First-principles data

crystal, symmetry, system, theory, remark, VBM depth below vacuum [eV]
BaSrCrO4, P21/m, "(010) surface, 11.5 Å film", DFT (r2SCAN), -, 3.48
TiCsSeS2(1 1 0), #2, 10.3 Å thick film, DFT (PBEsol), -, 4.05
CuMnBiSe3, P21/m, "(010) surface, 7.8 Å film", DFT (r2SCAN), not the ground state, 5.19
ScRbO2(1 1 0), #122, 8.4 Å thick film, hybrid DFT (HSE06), -, 5.13
CoS2O6F2, P-3, "sheet, 1 layer", hybrid DFT (HSE06), -, 8.21
RhAsTe, -, "(001) film, t ≈ 12 Å, outermost As atoms replaced with Sb", HISS, -, 5.31
TlBeBr3(0 0 1), #12, 21.7 Å thick film, hybrid DFT (HSE06), -, 7.27
ZrHf4Se10, #12, "sheet, 2 layers thick", HSE06+D3, -, 6.10